Computed values

compound  space group  functional  result
Hf$_2$TiNiPd$_3$As$_4$  Pm, monoclinic  r²SCAN  Hf-5d N(E$_F$) per eV per Hf atom 0.11; Ti-3d N(E$_F$) per eV per Ti atom 0.22; Ni-3d N(E$_F$) per eV per Ni atom 0.099; Pd-4d N(E$_F$) per eV per Pd atom 0.054; As-4s N(E$_F$) per eV per As atom 0.003; As-4p N(E$_F$) per eV per As atom 0.057
Fe$_2$CoRuSb$_8$  P2/m, monoclinic  r²SCAN  Fe-3d N(E$_F$) per eV per Fe atom 0.23; Co-3d N(E$_F$) per eV per Co atom 0.15; Ru-4d N(E$_F$) per eV per Ru atom 0.14; Sb-5s N(E$_F$) per eV per Sb atom 0.009; Sb-5p N(E$_F$) per eV per Sb atom 0.088
NbVMo$_6$  Amm2, orthorhombic  r²SCAN  Nb-4d N(E$_F$) per eV per Nb atom 0.29; V-3d N(E$_F$) per eV per V atom 0.53; Mo-4d N(E$_F$) per eV per Mo atom 0.39
Nb$_2$V$_3$As$_2$  C2/m, monoclinic  r²SCAN  Nb-4d N(E$_F$) per eV per Nb atom 0.46; V-3d N(E$_F$) per eV per V atom 0.95; As-4s N(E$_F$) per eV per As atom 0.008; As-4p N(E$_F$) per eV per As atom 0.065
Sr$_2$Au$_6$Ga  Fm-3m, cubic  r²SCAN  Sr-4d N(E$_F$) per eV per Sr atom 0.31; Au-5d N(E$_F$) per eV per Au atom 0.051; Ga-4s N(E$_F$) per eV per Ga atom 0.11; Ga-4p N(E$_F$) per eV per Ga atom 0.28
MgAu$_8$In$_2$  C2/m, monoclinic  r²SCAN  Au-5d N(E$_F$) per eV per Au atom 0.067; In-5s N(E$_F$) per eV per In atom 0.10; In-5p N(E$_F$) per eV per In atom 0.35
ScPd$_4$Zn$_5$  P4/mmm, tetragonal  r²SCAN  Sc-3d N(E$_F$) per eV per Sc atom 1.52; Pd-4d N(E$_F$) per eV per Pd atom 0.18; Zn-3d N(E$_F$) per eV per Zn atom 0.009
Sc$_2$Rh$_3$Ge$_5$  Cmc2$_1$, orthorhombic  r²SCAN  Sc-3d N(E$_F$) per eV per Sc atom 0.44; Rh-4d N(E$_F$) per eV per Rh atom 0.35; Ge-4s N(E$_F$) per eV per Ge atom 0.034; Ge-4p N(E$_F$) per eV per Ge atom 0.25